c-boron nitride, substitutional tantalum impurity at the boron site, net charge +2 per defect, number density 1 x 10^20/cm^3, scattering by free charge carriers excluded | r²SCAN + T-matrix and Boltzmann transport (remark: this method missed its lab check on dopants that give free carriers; the defect's scattering is probably a little low) | lattice thermal conductivity at 300 K (with only the defect's force-constant change) 313 W/(m K)